First-principles data

Within HSE06, the CuAu-ordered Ga0.5Al0.5As(112) surface (GaAlAs2 termination above GaAlAs2, from the bulk band edges) is found to have an ionization potential (IP) of 5.56 eV. Al on Zn's site in Zn5Te4S (Imm2) (site 4d at 0 0.41 0.05) was studied in HSE06, where its E(-1/+1) - E_VBM equals 1.80 eV and its E_CBM - E(-1/+1) equals 0.16 eV. Antisite S on the In sublattice in monoclinic In5Bi3S12 (No. 12) (2a site at (0, 0, 0)) was studied in r2SCAN with HSE06 band edges, where its FWHM at 300 K of the luminescence from electron capture by a centre of charge 0 equals 0.30 eV. Within r2SCAN with HSE06 band edges, Hf on Ge's site in diamond-cubic Ge (Fd-3m) (in the growth that favours it most) (remark: further charges may be stable) is found to have a defect formation energy with EF halfway between the VBM and CBM of 3.49 eV. Within r2SCAN with HSE06 band edges, a C dopant on an O site in β-Cs2I4O11 (Wyckoff position 4e at (0.06, 0.75, 0.72), chemical potentials fixed by the host's decomposition products) is found to have a defect formation energy with EF halfway between the VBM and CBM of 4.64 eV. The (010) surface of EuCuIn4 (Cmcm) (ending in half a plane of In over In) was studied in r²SCAN, where its perpendicular relaxation of the outermost indium atoms away from the slab's central plane equals -0.15 angstrom. Within r²SCAN, the (110) surface of CsCl-type GdCd (Pm-3m) (ending in GdCd over GdCd) is found to have a direction-averaged surface stress (tensile positive) of 0.8 N/m. A F dopant on a Se site in monoclinic Ga2Cu2Se3S (No. 5) (2a site at x = 0, y = 0.74, z = 0, growth conditions giving the lowest defect formation energy) was studied in r2SCAN with HSE06 band edges, where its defect formation energy with EF halfway between the VBM and CBM equals 1.55 eV. Within r²SCAN, the tetragonal Pd2Ti(110) surface (No. 139) (Pd2Ti termination above Pd2Ti) is found to have a surface energy σ of 1.64 J m⁻². A F dopant on an O site in tetragonal ULi4O5 (No. 87) (Wyckoff position 8h (0.09, 0.71, 0)) was studied in r2SCAN with HSE06 band edges, where its E(0/+1) - E_VBM equals 2.54 eV and its donor ionization energy (0/+1) equals 1.50 eV. Within r2SCAN+U, a disordered solid solution of V0.5Ti0.5O2 (No. 12) is found to have an atomic volume of 11.7 Å³ per atom. The (0001) surface of ZnFeIrO6 (P-31c) (ending in half a plane of Zn over 3 O, from the bulk band edges) was studied in HSE06, where its CBM depth below vacuum equals 5.90 eV.